Calculated properties

- zeta-niobia: DFT (r2SCAN) self-trapped electron level depth 0.67 eV, self-trapping energy of the electron polaron 0.05 eV, depth of the self-trapped electron level on Nb 0.67 eV